Within DFT-r2SCAN, intermetallic RuIr2Zn9 in P63/mmc, hexagonal is found to have a density of 10.98 g/cm³, an energy above competing phases of 31 meV/atom, a cohesive energy of 3.03 eV/atom and a states at Fermi level of 0.41 per eV per atom.